Simulation summary

r2SCAN+rVV10 gives FeNb₂Te₃S₃ (space group Cm) (remark: doubtful: it includes the strain energy of another functional's geometry) an E_form of -0.7 eV/atom.
PET-OMat-S (machine-learned potential) predicts that Ti₅NbAl₆ (space group Immm) has a bulk elastic modulus of 117 GPa.